Relaxed structures from a DFT study of SiH2I2 adsorbed on Si-terminated NiSi2(111) precovered with 5.2 CH2CHCH2 per nm²

They can include metastable forms and reference structures, such as a clean host or a free molecule. Learned potentials proposed many of the starting structures, and made any amorphous part.

A slab (C18H32I2Ni36Si73), relaxed in rev-vdW-DF2 with the first 54 atoms held:
161
Lattice="11.5344 0 0 -5.7672 9.9891 0 0 0 32.5" pbc="T T F"
Si 0 2.22 6
Si 3.845 2.22 6
Si 7.69 2.22 6
Si -1.922 5.55 6
Si 1.922 5.55 6
Si 5.767 5.55 6
Si -3.845 8.879 6
Si 0 8.879 6
Si 3.845 8.879 6
Ni 1.922 1.11 6.785
Ni 5.767 1.11 6.785
Ni 9.612 1.11 6.785
Ni 0 4.44 6.785
Ni 3.845 4.44 6.785
Ni 7.69 4.44 6.785
Ni -1.922 7.769 6.785
Ni 1.922 7.769 6.785
Ni 5.767 7.769 6.785
Si 0 0 7.57
Si 3.845 0 7.57
Si 7.69 0 7.57
Si -1.922 3.33 7.57
Si 1.922 3.33 7.57
Si 5.767 3.33 7.57
Si -3.845 6.659 7.57
Si 0 6.659 7.57
Si 3.845 6.659 7.57
Si 1.922 1.11 9.139
Si 5.767 1.11 9.139
Si 9.612 1.11 9.139
Si 0 4.44 9.139
Si 3.845 4.44 9.139
Si 7.69 4.44 9.139
Si -1.922 7.769 9.139
Si 1.922 7.769 9.139
Si 5.767 7.769 9.139
Ni 0 0 9.924
Ni 3.845 0 9.924
Ni 7.69 0 9.924
Ni -1.922 3.33 9.924
Ni 1.922 3.33 9.924
Ni 5.767 3.33 9.924
Ni -3.845 6.659 9.924
Ni 0 6.659 9.924
Ni 3.845 6.659 9.924
Si 0 2.22 10.709
Si 3.845 2.22 10.709
Si 7.69 2.22 10.709
Si -1.922 5.55 10.709
Si 1.922 5.55 10.709
Si 5.767 5.55 10.709
Si -3.845 8.879 10.709
Si 0 8.879 10.709
Si 3.845 8.879 10.709
Si 7.722 0.004 12.296
Si -1.899 3.337 12.293
Si 1.959 3.309 12.274
Si 5.798 3.332 12.299
Si -3.838 6.659 12.323
Si 0.01 6.663 12.281
Si 3.895 6.655 12.286
Si -5.707 9.967 12.303
Si -1.908 9.962 12.303
Ni 0.039 2.204 13.011
Ni 3.874 2.192 13.013
Ni 1.952 5.542 12.98
Ni -1.903 5.563 13.025
Ni 0.025 8.877 13.024
Ni 3.903 8.865 13.035
Ni 7.719 2.233 13.052
Ni 5.776 5.549 13.102
Ni -3.814 8.861 13.115
Si 9.65 1.096 13.745
Si 0.027 4.444 13.747
Si 1.956 7.751 13.711
Si 5.788 1.106 13.809
Si 3.849 4.402 13.771
Si 7.727 4.459 13.849
Si 1.97 1.109 13.863
Si -1.881 7.76 13.879
Si 5.801 7.769 13.957
Si 0.068 2.228 15.396
Si 2.032 5.534 15.36
Si 3.938 2.23 15.508
Si 7.738 2.221 15.504
Si -1.84 5.555 15.508
Si 0.073 8.851 15.485
Si 3.952 8.914 15.508
Si 5.906 5.649 15.64
Si -3.741 8.935 15.628
Ni 2.025 7.812 15.913
Ni 5.844 1.06 16.049
Ni 9.683 1.147 15.974
Ni 0.104 4.445 15.978
Ni 4.046 4.461 15.99
Ni 1.999 1.226 16.129
Ni 7.787 4.448 16.108
Ni -1.803 7.745 16.147
Ni 5.842 7.855 16.259
Si 2.013 9.964 16.846
Si -1.806 3.335 16.857
Si 5.884 3.297 16.93
Si 0.23 6.601 16.906
Si 3.94 0.02 16.986
Si 0.058 0.16 17.002
Si 3.635 6.537 17.011
Si -3.721 6.684 17.058
Si 1.347 3.168 17.499
H 3.563 3.893 18.415
C 2.54 4.246 18.599
C 2.532 5.796 18.558
C 1.109 6.405 18.625
C -1.308 3.147 18.694
C 7.948 0.028 18.766
C -0.008 0.905 18.789
C 0.058 2.441 18.803
C 5.748 2.888 18.824
H 3.95 8.665 18.828
H 8.31 1.057 18.946
H 4.774 2.372 18.883
H -3.167 9.366 18.874
C -2.235 9.963 18.883
H 6.51 2.115 18.999
C -3.644 6.558 18.992
H -1.241 4.175 19.094
H 1.156 7.405 19.083
H 3.252 0.989 19.213
H 7.855 5.47 19.175
H 1.178 9.96 19.217
H 0.864 0.49 19.319
H 10.641 0.542 19.331
H 9.442 2.636 19.282
H 0.479 5.774 19.282
H -2.655 6.914 19.323
H 5.773 7.013 19.384
C 3.112 9.044 19.426
H 3.069 6.142 19.462
H 2.294 3.929 19.634
H -0.955 8.313 19.575
C 6.79 7.233 19.734
H 0.505 2.733 19.774
H 5.158 4.788 19.796
C -1.264 9.339 19.815
C 5.846 3.938 19.87
C 2.994 8.623 20.69
C -4.586 8.074 20.764
C 6.706 3.894 20.895
C -0.768 9.922 20.915
H 7.408 3.062 21.009
H 3.709 7.921 21.126
H -3.595 8.335 21.146
H 4.74 0.96 21.187
H 6.092 8.537 21.257
H 2.179 8.962 21.335
H 10.19 1.876 21.546
H 6.751 4.691 21.639
H -0.078 9.396 21.576
I -0.797 5.016 22.201
I 1.773 1.855 22.465
Si -0.565 2.598 22.586
H -1.067 2.309 23.954

A slab (C18H32I2Ni36Si73), relaxed in rev-vdW-DF2 with the first 54 atoms held:
161
Lattice="11.5344 0 0 -5.7672 9.9891 0 0 0 32.5" pbc="T T F"
Si 0 2.22 6
Si 3.845 2.22 6
Si 7.69 2.22 6
Si -1.922 5.55 6
Si 1.922 5.55 6
Si 5.767 5.55 6
Si -3.845 8.879 6
Si 0 8.879 6
Si 3.845 8.879 6
Ni 1.922 1.11 6.785
Ni 5.767 1.11 6.785
Ni 9.612 1.11 6.785
Ni 0 4.44 6.785
Ni 3.845 4.44 6.785
Ni 7.69 4.44 6.785
Ni -1.922 7.769 6.785
Ni 1.922 7.769 6.785
Ni 5.767 7.769 6.785
Si 0 0 7.57
Si 3.845 0 7.57
Si 7.69 0 7.57
Si -1.922 3.33 7.57
Si 1.922 3.33 7.57
Si 5.767 3.33 7.57
Si -3.845 6.659 7.57
Si 0 6.659 7.57
Si 3.845 6.659 7.57
Si 1.922 1.11 9.139
Si 5.767 1.11 9.139
Si 9.612 1.11 9.139
Si 0 4.44 9.139
Si 3.845 4.44 9.139
Si 7.69 4.44 9.139
Si -1.922 7.769 9.139
Si 1.922 7.769 9.139
Si 5.767 7.769 9.139
Ni 0 0 9.924
Ni 3.845 0 9.924
Ni 7.69 0 9.924
Ni -1.922 3.33 9.924
Ni 1.922 3.33 9.924
Ni 5.767 3.33 9.924
Ni -3.845 6.659 9.924
Ni 0 6.659 9.924
Ni 3.845 6.659 9.924
Si 0 2.22 10.709
Si 3.845 2.22 10.709
Si 7.69 2.22 10.709
Si -1.922 5.55 10.709
Si 1.922 5.55 10.709
Si 5.767 5.55 10.709
Si -3.845 8.879 10.709
Si 0 8.879 10.709
Si 3.845 8.879 10.709
Si -1.906 3.319 12.286
Si 1.951 3.304 12.286
Si 5.778 3.344 12.299
Si 3.864 6.645 12.288
Si -3.825 6.668 12.298
Si 0.022 6.661 12.285
Si -5.729 9.945 12.292
Si -1.893 9.986 12.296
Si 1.941 9.978 12.297
Ni 0.025 2.171 13.009
Ni 3.866 2.212 13.035
Ni 7.699 2.223 13.035
Ni -1.897 5.544 13.022
Ni 1.934 5.529 12.997
Ni 3.872 8.848 13.05
Ni 0.03 8.874 13.043
Ni 5.784 5.582 13.063
Ni -3.8 8.882 13.075
Si 9.616 1.074 13.73
Si 5.767 1.104 13.811
Si 0.03 4.41 13.758
Si 3.859 4.431 13.822
Si 7.695 4.45 13.793
Si 1.949 7.728 13.823
Si -1.882 7.755 13.815
Si 1.97 1.116 13.897
Si 5.797 7.799 13.911
Si -0.019 2.147 15.367
Si 1.953 5.434 15.42
Si -1.832 5.497 15.443
Si 7.65 2.23 15.48
Si 5.817 5.657 15.53
Si -3.711 8.923 15.526
Si 0.08 8.851 15.508
Si 3.858 2.28 15.573
Si 3.876 8.797 15.553
Ni 5.777 1.084 16.045
Ni 9.551 1.08 15.95
Ni 0.039 4.316 15.996
Ni 7.726 4.446 16.032
Ni 3.955 4.519 16.061
Ni -1.812 7.705 16.068
Ni 1.97 7.681 16.06
Ni 1.932 1.174 16.191
Ni 5.919 7.892 16.223
Si 9.612 3.293 16.788
Si -3.715 6.608 16.846
Si -0.042 0.123 16.891
Si 5.797 3.378 16.938
Si 0.103 6.513 16.912
Si 1.928 9.947 16.921
Si -1.869 9.985 16.96
Si 3.209 6.276 17.483
Si 1.122 2.957 17.625
C 5.903 7.5 18.292
C -1.611 2.989 18.637
C 7.215 6.792 18.63
C -0.388 0.704 18.695
H 3.204 3.751 18.737
C 0.528 6.079 18.747
C 4.618 6.811 18.688
H 5.93 8.487 18.75
C -0.284 2.231 18.811
H 4.903 2.199 18.825
C 5.795 2.849 18.815
C 1.978 5.544 18.822
H 2.925 8.859 18.807
C 1.979 9.427 18.813
H 6.672 2.185 18.874
C 2.142 4.013 18.873
H -1.507 8.556 18.915
H 1.179 8.675 18.873
C -1.641 9.652 18.873
H 10.179 0.316 19.045
H 9.065 2.457 19.075
H -1.571 3.977 19.126
H -0.207 5.355 19.136
H 7.09 5.824 19.131
H 5.077 0.131 19.161
H 4.841 5.853 19.186
H -3.639 7.416 19.227
H 0.38 0.267 19.349
H 0.425 6.984 19.368
H 4.101 7.42 19.456
H -3.691 9.547 19.627
C 3.024 0.087 19.766
H 0.099 2.451 19.825
H 2.408 5.938 19.764
H 1.848 3.621 19.866
C 7.704 0.295 20.031
C 5.745 3.734 20.006
H 8.453 1.087 20.119
H 4.769 4.175 20.24
C 3.094 1.024 20.721
H 7.75 3.536 20.695
H 4.019 1.57 20.927
C 6.757 3.964 20.854
C 6.876 0.108 21.067
H -2.361 7.526 21.141
H 0.352 9.308 21.07
H 2.228 1.262 21.342
H 6.62 4.595 21.733
H 6.921 0.746 21.951
I 6.165 8.195 22.216
Si -3.031 7.477 22.467
H -3.046 6.097 23.019
I -1.784 8.899 24.022

A slab (C18H32I2Ni36Si73), relaxed in rev-vdW-DF2 with the first 54 atoms held:
161
Lattice="11.5344 0 0 -5.7672 9.9891 0 0 0 32.5" pbc="T T F"
Si 0 2.22 6
Si 3.845 2.22 6
Si 7.69 2.22 6
Si -1.922 5.55 6
Si 1.922 5.55 6
Si 5.767 5.55 6
Si -3.845 8.879 6
Si 0 8.879 6
Si 3.845 8.879 6
Ni 1.922 1.11 6.785
Ni 5.767 1.11 6.785
Ni 9.612 1.11 6.785
Ni 0 4.44 6.785
Ni 3.845 4.44 6.785
Ni 7.69 4.44 6.785
Ni -1.922 7.769 6.785
Ni 1.922 7.769 6.785
Ni 5.767 7.769 6.785
Si 0 0 7.57
Si 3.845 0 7.57
Si 7.69 0 7.57
Si -1.922 3.33 7.57
Si 1.922 3.33 7.57
Si 5.767 3.33 7.57
Si -3.845 6.659 7.57
Si 0 6.659 7.57
Si 3.845 6.659 7.57
Si 1.922 1.11 9.139
Si 5.767 1.11 9.139
Si 9.612 1.11 9.139
Si 0 4.44 9.139
Si 3.845 4.44 9.139
Si 7.69 4.44 9.139
Si -1.922 7.769 9.139
Si 1.922 7.769 9.139
Si 5.767 7.769 9.139
Ni 0 0 9.924
Ni 3.845 0 9.924
Ni 7.69 0 9.924
Ni -1.922 3.33 9.924
Ni 1.922 3.33 9.924
Ni 5.767 3.33 9.924
Ni -3.845 6.659 9.924
Ni 0 6.659 9.924
Ni 3.845 6.659 9.924
Si 0 2.22 10.709
Si 3.845 2.22 10.709
Si 7.69 2.22 10.709
Si -1.922 5.55 10.709
Si 1.922 5.55 10.709
Si 5.767 5.55 10.709
Si -3.845 8.879 10.709
Si 0 8.879 10.709
Si 3.845 8.879 10.709
Si 7.722 0.004 12.296
Si -1.9 3.337 12.294
Si 1.957 3.308 12.273
Si 5.798 3.332 12.299
Si -3.84 6.655 12.323
Si 0.009 6.664 12.28
Si 3.895 6.655 12.286
Si -5.708 9.964 12.304
Si -1.909 9.961 12.302
Ni 0.038 2.202 13.009
Ni 3.873 2.192 13.012
Ni 1.951 5.541 12.98
Ni -1.903 5.562 13.024
Ni 0.024 8.877 13.024
Ni 3.902 8.864 13.036
Ni 7.718 2.234 13.053
Ni 5.775 5.546 13.106
Ni -3.815 8.856 13.113
Si 0.026 4.443 13.745
Si 1.955 7.751 13.712
Si 5.788 1.106 13.809
Si 9.649 1.096 13.751
Si 3.847 4.401 13.773
Si 1.968 1.105 13.855
Si 7.728 4.459 13.857
Si -1.88 7.759 13.88
Si 5.8 7.767 13.957
Si 0.065 2.224 15.394
Si 2.031 5.535 15.356
Si 3.936 2.226 15.5
Si 7.742 2.224 15.507
Si -1.836 5.554 15.51
Si 0.074 8.855 15.483
Si 3.95 8.917 15.509
Si 5.909 5.645 15.643
Si -3.742 8.928 15.625
Ni 2.023 7.813 15.913
Ni 5.846 1.064 16.049
Ni 9.682 1.148 15.983
Ni 0.103 4.439 15.974
Ni 4.047 4.459 15.991
Ni 1.997 1.216 16.119
Ni 7.795 4.45 16.117
Ni -1.8 7.745 16.148
Ni 5.837 7.853 16.26
Si -1.801 3.335 16.88
Si 5.893 3.296 16.931
Si 0.234 6.596 16.906
Si 2.01 9.965 16.852
Si 3.94 0.023 16.978
Si 0.057 0.156 17.004
Si 3.641 6.55 17.003
Si -3.722 6.688 17.061
Si 1.349 3.151 17.478
H 3.597 3.892 18.263
C 2.58 4.221 18.525
C 2.546 5.772 18.537
C 1.118 6.364 18.621
C -1.283 3.15 18.719
C 7.937 0.027 18.773
C 0.002 0.901 18.792
C 0.083 2.438 18.809
C 5.752 2.909 18.83
H 4.795 2.361 18.891
H 3.955 8.688 18.854
H -3.159 9.356 18.86
C -2.242 9.975 18.871
H 8.311 1.052 18.952
H 6.539 2.167 19.029
C -3.636 6.597 18.996
H -1.209 4.179 19.116
H 1.156 7.349 19.107
H 3.217 0.995 19.193
H 7.899 5.513 19.201
H 1.165 9.969 19.222
H 0.872 0.474 19.316
H 10.65 0.547 19.338
H 9.476 2.639 19.32
H 0.492 5.711 19.259
H -2.656 6.991 19.309
H 5.771 6.992 19.399
C 3.09 9.034 19.433
H 3.077 6.098 19.452
H 2.416 3.862 19.562
H -0.869 8.394 19.556
H 5.097 4.818 19.741
C 6.783 7.253 19.734
H 0.544 2.721 19.777
C -1.263 9.385 19.819
C 5.8 3.984 19.855
C -4.613 8.119 20.746
C 2.929 8.564 20.676
C 6.631 3.984 20.904
C -0.862 9.963 20.959
H 7.347 3.172 21.061
H 3.637 7.856 21.113
H -3.63 8.422 21.115
H 6.051 8.559 21.237
H 4.543 0.962 21.258
H 2.083 8.864 21.299
H 6.64 4.802 21.627
H -0.158 9.469 21.631
H -0.452 2.696 21.977
I -1.135 5.864 22.108
I 2.466 4.001 22.558
Si 0.027 3.823 22.82
H -0.265 3.6 24.259

A slab (C18H32I2Ni36Si73), relaxed in rev-vdW-DF2 with the first 54 atoms held:
161
Lattice="11.5344 0 0 -5.7672 9.9891 0 0 0 32.5" pbc="T T F"
Si 0 2.22 6
Si 3.845 2.22 6
Si 7.69 2.22 6
Si -1.922 5.55 6
Si 1.922 5.55 6
Si 5.767 5.55 6
Si -3.845 8.879 6
Si 0 8.879 6
Si 3.845 8.879 6
Ni 1.922 1.11 6.785
Ni 5.767 1.11 6.785
Ni 9.612 1.11 6.785
Ni 0 4.44 6.785
Ni 3.845 4.44 6.785
Ni 7.69 4.44 6.785
Ni -1.922 7.769 6.785
Ni 1.922 7.769 6.785
Ni 5.767 7.769 6.785
Si 0 0 7.57
Si 3.845 0 7.57
Si 7.69 0 7.57
Si -1.922 3.33 7.57
Si 1.922 3.33 7.57
Si 5.767 3.33 7.57
Si -3.845 6.659 7.57
Si 0 6.659 7.57
Si 3.845 6.659 7.57
Si 1.922 1.11 9.139
Si 5.767 1.11 9.139
Si 9.612 1.11 9.139
Si 0 4.44 9.139
Si 3.845 4.44 9.139
Si 7.69 4.44 9.139
Si -1.922 7.769 9.139
Si 1.922 7.769 9.139
Si 5.767 7.769 9.139
Ni 0 0 9.924
Ni 3.845 0 9.924
Ni 7.69 0 9.924
Ni -1.922 3.33 9.924
Ni 1.922 3.33 9.924
Ni 5.767 3.33 9.924
Ni -3.845 6.659 9.924
Ni 0 6.659 9.924
Ni 3.845 6.659 9.924
Si 0 2.22 10.709
Si 3.845 2.22 10.709
Si 7.69 2.22 10.709
Si -1.922 5.55 10.709
Si 1.922 5.55 10.709
Si 5.767 5.55 10.709
Si -3.845 8.879 10.709
Si 0 8.879 10.709
Si 3.845 8.879 10.709
Si 7.722 0.004 12.296
Si -1.899 3.336 12.294
Si 1.958 3.308 12.273
Si 5.798 3.331 12.299
Si -3.838 6.655 12.323
Si 0.01 6.663 12.281
Si 3.895 6.655 12.286
Si -5.707 9.964 12.303
Si -1.908 9.96 12.302
Ni 0.038 2.201 13.01
Ni 3.873 2.191 13.012
Ni 1.951 5.54 12.98
Ni -1.902 5.562 13.025
Ni 0.025 8.877 13.024
Ni 3.903 8.864 13.035
Ni 7.719 2.233 13.053
Ni 5.776 5.546 13.104
Ni -3.814 8.856 13.114
Si 9.649 1.095 13.749
Si 0.027 4.442 13.746
Si 1.955 7.751 13.713
Si 5.788 1.105 13.81
Si 3.848 4.4 13.771
Si 1.97 1.105 13.857
Si 7.728 4.458 13.853
Si -1.88 7.758 13.881
Si 5.801 7.766 13.957
Si 0.066 2.221 15.394
Si 2.032 5.531 15.358
Si 3.938 2.225 15.502
Si 7.742 2.222 15.506
Si -1.833 5.553 15.511
Si 0.076 8.852 15.483
Si 3.951 8.913 15.509
Si 5.911 5.645 15.642
Si -3.739 8.927 15.626
Ni 2.024 7.809 15.915
Ni 5.847 1.061 16.05
Ni 9.682 1.146 15.98
Ni 0.105 4.436 15.976
Ni 4.049 4.458 15.989
Ni 1.999 1.216 16.121
Ni 7.796 4.449 16.113
Ni -1.798 7.744 16.149
Ni 5.841 7.851 16.259
Si -1.802 3.333 16.875
Si 5.892 3.297 16.928
Si 0.234 6.595 16.906
Si 2.012 9.961 16.851
Si 3.943 0.019 16.983
Si 0.058 0.153 16.998
Si 3.633 6.539 17.011
Si -3.718 6.685 17.062
Si 1.348 3.148 17.486
H 3.589 3.887 18.301
C 2.571 4.217 18.55
C 2.535 5.768 18.548
C 1.107 6.364 18.625
C -1.293 3.144 18.713
C 7.945 0.016 18.772
C -0.007 0.895 18.785
C 0.072 2.431 18.805
C 5.759 2.899 18.825
H 3.958 8.669 18.839
H 4.803 2.351 18.882
H -3.162 9.371 18.874
C -2.241 9.983 18.878
H 8.319 1.04 18.958
H 6.547 2.155 19.009
C -3.642 6.576 18.998
H -1.218 4.171 19.117
H 1.146 7.352 19.107
H 3.227 1.011 19.184
H 7.862 5.49 19.189
H 1.174 9.957 19.223
H 0.86 0.468 19.314
H 10.639 0.539 19.327
H 9.467 2.632 19.312
H 0.477 5.714 19.263
H -2.655 6.94 19.326
H 5.771 7.016 19.386
C 3.099 9.02 19.425
H 3.066 6.102 19.46
H 2.391 3.868 19.588
H -0.921 8.38 19.61
C 6.786 7.25 19.733
H 0.521 2.72 19.776
H 5.096 4.783 19.784
C -1.267 9.399 19.833
C 5.813 3.957 19.867
C 2.954 8.561 20.674
C -4.599 8.102 20.755
C 4.954 0.02 20.936
C 6.663 3.945 20.901
H 7.395 3.141 21.027
H 3.669 7.859 21.11
H -3.61 8.371 21.137
H 4.65 1.039 21.194
H 6.072 8.56 21.243
H 2.118 8.872 21.306
H 2.001 1.74 21.423
H 6.67 4.745 21.644
H -0.117 9.516 21.616
I 1.426 4.783 22.404
I 10.506 1.543 22.575
Si 1.293 2.334 22.589
H 1.918 1.934 23.876
